Simulation summary

## Co4NiAg (Amm2)
PBEsol results
electronic DOS in a window of about ±0.4 eV centered on the Fermi energy: 1.050 states/eV per atom
spin polarisation of the electronic states near the Fermi level: -69.04 %
largest atomic spin magnetic moment: 1.691 μB